DFT results

LAK on r²SCAN geometries gives a Zn atom (bonded to 5 O; to 4 O without the defect; 3.57 Å from the defect) at an O vacancy (charge 0; the missing O was bonded to 2 In and 2 Zn; nearest metals Zn at 1.6 Å, In at 1.9 Å, In at 2.2 Å, Zn at 2.4 Å and In at 3.5 Å) in amorphous 2:1:1 indium-gallium-zinc oxide (remark: such values missed their lab check; a learned potential made the glass) a QCC C_Q for Zn-67 of 14.0 MHz.

ωB97X-D3(BJ) predicts that gaseous SnHEt (name: ethylhydridotin) has a tin–hydrogen distance (centre to ligand) of 1.770 Å, a tin–carbon distance (centre to ligand) of 2.177 Å and an angle C-Sn-H of 93 degrees.

rev-vdW-DF2//r²SCAN+rVV10 predicts that the reaction [C2H5O]* + Hf(NMe2)4 → NMe2* + [C2H5O]Hf(NMe2)3 (Hf(NMe2)4 = tetrakis(dimethylamido)hafnium) at a full inhibitor layer of ethanol (bound by EtOH → C2H5O* + ½ H2; 5.9 per nm²) on clean Mo(110) (A = 1.54 nm² per cell) (remark: not checked against measurements; an unconfirmed saddle) has an E_TS − E(separated reactants) of 1.98 eV and an energy barrier with respect to the adsorbed state of 2.54 eV.

rev-vdW-DF2//r²SCAN+rVV10 gives the reaction O-H* + AlMe2(OiPr) → O-AlMe(OiPr)* + CH4 (AlMe2(OiPr) = isopropoxodimethylaluminium) on non-crystalline SiO₂ with 4.1 surface OH groups per square nanometer (A = 1.45 nm² per cell) (remark: r2SCAN+rVV10 missed its lab check on barriers; one patch of a glass that a learned potential made; the slab has a lower form) an E_TS − E(separated reactants) of -1.02 eV.

rev-vdW-DF2 predicts that the transition state for diffusion of H into the Ru/Si-terminated CsCl-type RuSi(110) surface (9.6 H/nm² (7/cell), weakest-bound adatom, surface ↔ subsurface (≤ 2.15 Å deep), most stable site of each, rest on the surface) has a height h of H above the top atoms of the bare surface of -0.14 Å, a minimum H–Ru interatomic distance of 1.75 Å, a minimum H–Si interatomic distance of 1.81 Å, a distance d_H–H to the nearest neighbouring H of the overlayer of 2.90 Å and a Bader charge of the hydrogen atom of -0.39 e.

r²SCAN-D4//ωB97X-D3(BJ) gives gaseous allyl (name: allyl radical) (remark: not checked against measurements) a first vertical ionization energy of 8.28 eV, an electron affinity (vertical) of 0.19 eV and an anion VDE of 0.32 eV.

a mean-field microkinetic model on optB88-vdW//rev-vdW-DF2 (worse than guessing on published processes) gives thermal-mode ALD of Al₃Ta, step 1 Ta(CH₃)₃Cl₂, step 2 AlI₃, step 3 H₂, on the Al-terminated Al₃Ta(110) growth surface (doses: 10 Pa for 2 s then 100 Pa for 10 s then 100 Pa for 10 s, with 5 s purges) (remark: this model missed its lab check; growth from the precursor alone may be false; the model has no sink for the precursor's carbon, so any that stays limits growth; saturation is unsure, as dense layers rebuild the surface; no growth of Al3Ta; that may be false, as this functional puts deposition too far uphill; not yet steady) a net per-cycle Al growth at 100 °C of -0.062 atoms/nm² and a net per-cycle Ta growth at 100 °C of 0.037 atoms/nm².

DD-r²SCAN predicts that H in an interstitial position in zinc-blende ZnSe (energetically preferred configuration in each charge state) (remark: not checked against measurements) has an ε(−/+) − E_v of 1.84 eV, a pressure coefficient of ε(+1/-1) − E_V of -35 meV/GPa and a linear pressure coefficient of E_CBM − ε(+1/-1) of 105 meV/GPa.

CCSD(T)//ωB97X-D3(BJ) gives the gas-phase dissociative electron attachment e⁻ + Mo(O)Me → MoO⁻ + CH3 (remark: not checked against measurements; some of this molecule's thresholds have a large triples correction; a ground state's spin is unsure) a thermodynamic threshold (T = 0 K) of 1.62 eV.

RPBE on r²SCAN+rVV10 geometries gives one Pt atom on free-standing monolayer 1H-MoS2 with two S vacancies, one in each face and as close as they can be (remark: the same calculation in r2SCAN+rVV10 missed its lab check) a maximum binding energy over all sites, relative to the free atom (positive = bound) of 4.32 eV, a relative energy of the permeation transition state (reference: isolated atom) of -1.25 eV, an energy of the lowest-energy site referenced to the adatom on the pristine sheet of -2.18 eV and an energy at the top of the pass-through path measured from the adatom state on the pristine monolayer of 0.89 eV.

DD-PBE0 on HSE06 geometries gives interstitial H next to interstitial O in hexagonal La2O3 (P-3m1) (charge 0, spin 1/2, about Cs symmetry, nucleus: La with 8 O at 2.34 to 3.02 Å, 2.39 Å from the atom with the most spin) (remark: this charge is never the stable one; the isotropic part lacks core polarization) a ¹³⁹La Fermi contact hyperfine coupling of -19.1 MHz and a b(¹³⁹La) (A∥ = a_iso + 2b) of -0.45 MHz.

rev-vdW-DF2 predicts that titanium adatom on the aluminum-terminated Al₃Ti(110) surface has a net Bader charge of the adsorbate of 0.53 e, a work function change upon adsorption at one adsorbate per 1.4 nm² of -0.21 eV and an upper end of the adsorbate's harmonic vibrational spectrum of 187 cm⁻¹.

transition-state theory on rev-vdW-DF2//r²SCAN+rVV10 gives the reaction Si-H* + Hf(MeCp)2Me2 → Si-Me* + HfH(MeCp)2Me (Hf(MeCp)2Me2 = dimethylbis(methylcyclopentadienyl)hafnium) on Si(100) (2×1) reconstructed surface with every dimer atom capped by one H (1.18 nm² periodic slab, gas held at 10 Pa) (remark: this method missed its lab check on sticking probabilities; crowded by its periodic images; with estimated vibrations) a log10 of the net turnover frequency in s⁻¹ at 150 °C, neglecting competing reactions of -9.9, a log10 of the net turnover frequency in s⁻¹ at 250 °C, neglecting competing reactions of -8.4, a log10 of the net turnover frequency in s⁻¹ at 350 °C, neglecting competing reactions of -7.4 and a log10 of the net turnover frequency in s⁻¹ at 450 °C, neglecting competing reactions of -6.7.

rev-vdW-DF2 with HSE06 band edges gives interstitial Cr in GaAl7N8 (Cm) (an ordered alloy, with the pure elements as reservoirs) (remark: a lower state may be missing; an unsure finite-size correction; not checked against measurements) a defect formation enthalpy with the Fermi energy at midgap of 6.33 eV and a favoured charge state with the Fermi energy at the middle of the band gap of 2 e.

DFT-r2SCAN gives orthorhombic antipolar HfO₂ (space group No. 61, Pbca) containing aluminum on 18.8% of its cation sites and charge-balancing oxygen vacancies on 4.69% of its O sites (fully relaxed Hf₂₆Al₆O₆₁ supercell, one special quasi-random structure) (remark: not checked against measurements) a calculated energy band gap (counting any defect levels) of 4.61 eV.

HSE06 on r²SCAN geometries predicts that an O atom (bonded to 3 Zn; 1.80 Å from the defect) at interstitial H (charge -1; as a hydroxyl; nearest metals Zn at 2.4 Å, Zn at 2.4 Å, Zn at 2.6 Å, Zn at 2.6 Å and Zn at 3.3 Å) in amorphous Ga-Zn oxide (Ga:Zn = 1:5) (remark: such values missed their lab check; a learned potential made the glass; it may ionize in a larger cell; metals trap two of the electrons, and in HSE06 such forms are almost never as stable as charge +1; includes a lasting rearrangement of the glass) has a C_Q(¹⁷O) of 4.46 MHz.